Calculated properties

Sn segregated at the Σ5 (310)[001] symmetric tilt grain boundary in bcc W, area per solute atom of 0.79 nm² | RPBE (remark: the same calculation in r2SCAN missed its lab check) | segregation energy from a substitutional site in bulk W (negative if bound) (most stable site): -1.02 eV